{"compound": "TiO2 (anatase, 8 f.u.) with 2 of the Ti sites occupied by Nd and 1 of the O sites vacant", "system": "lowest arrangement found, stress-free", "method": "r2SCAN+rVV10", "remark": "this method missed its lab check; the rutile cell is partly reconstructed; the anatase cell is probably only metastable; the anatase cell is partly reconstructed; these methods wrongly put other TiO2 phases below rutile", "ΔE vs. rutile [meV per formula unit]": -129.1}